{"formula": "aminated monoclinic HfO2(001), with 3.8 bridging NH2 and 3.8 bridging OH per nm², then modified (added HF: 5.7 per nm²)", "case": "recoil ejection of NH3 from the surface, outward-normal kick to the whole NH₃, not covalently bound, N 0.73 Å below the topmost atom, 1.06 nm² surface cell at 0 K", "xc": "DFT (r2SCAN)", "mean N-H bond length within the group (before the kick) [Å]": 1.02, "N-H distance at its nearest contact with the surface (before the kick) [Å]": 1.74, "total Bader charge of the group (before the kick) [e]": 0.05, "Bader charge of the kicked N (before the kick) [e]": -1.26}